The Cl$_{\mathrm{i}}$-Sb$_{\mathrm{Si}}$ associate in diamond cubic elemental silicon in Fd-3m (charge 0, atom: Sb with 6 Si at 2.53 to 3.04 Å and 1 Cl at 2.69 Å, part of the defect) was studied in PBEsol ΔSCF on r2SCAN geometries (remark: such values missed their lab check, which had only other elements; one k-point can split like atoms by about 0.3 eV), where its ΔE$_{B}$(Sb 3d) relative to Sb_Si (q = +1) equals -1.00 eV.

Within r2SCAN ΔSCF, Sb on Sn's site next to a vacancy of O in rutile SnO2 in P42/mnm (charge +1, atom: Sb with 5 O at 2.07 to 2.13 Å, part of the defect) (remark: such values missed their lab check, which had only other elements) is found to have a ΔE$_{B}$(Sb 3d) relative to Sb_Sn (q = +1) of -1.19 eV, a Sb 3d initial-state CLS vs. Sb_Sn (q = +1) of -0.88 eV and a final-state contribution to the Sb 3d core-level shift relative to Sb on the Sn site in charge state +1 of -0.31 eV.